First-principles data

AgGaC4N4 (P-43m) by vdW-DF3-opt2 => average volume per atom 23.3 A^3/atom
InGe (P4/mmm) by TPSS => average volume per atom 22.4 A^3/atom
TaZrAg (Cmme) by r²SCAN => average volume per atom 19.3 A^3/atom
Mo₂V₃ (R3̄m), -0.75% uniaxial strain along [0001] by PET-OMat-S (machine-learned potential) => average volume per atom 14.3 A^3/atom